Crystal, Case, Method, Remark, Result
"o-ZrO₂ (Pca2₁, polar)", "(001) film, biaxial in-plane strain of 0%", r2SCAN, not checked against measurements, calculated band gap 4.40 eV
ZrO₂ in the tetragonal P42/nmc phase with 6.25% germanium substitution on the cation sublattice, "coherent with the (111) plane of the polar phase at +3% biaxial strain, in its own most stable orientation, one SQS supercell (Zr₃₀Ge₂O₆₄)", HSE06 on r2SCAN+rVV10 geometries, "not checked against measurements; the tetragonal cell is distorted, and is tetragonal only on average", calculated band gap (counting any defect levels) 5.74 eV
wurtzite AlN with Ca on 8.33% of the cation sites and Si on 8.33% of the cation sites, "(0001) film at -3% biaxial strain, one quasi-random Al40Ca4Si4N48 cell, lowest unconstrained path found for polarization reversal in 48 formula units", HSE06 on r2SCAN+rVV10 geometries, -, calculated band gap (at the transition state) 4.32 eV
Ti-doped antipolar orthorhombic Pbca Hf₀.₅Zr₀.₅O₂ with 18.8% of the cation sites occupied by Ti, "zero stress, one Hf₁₃Zr₁₃Ti₆O₆₄ special quasirandom structure (SQS)", PBEsol, not checked against measurements, calculated band gap (counting any defect levels) 2.67 eV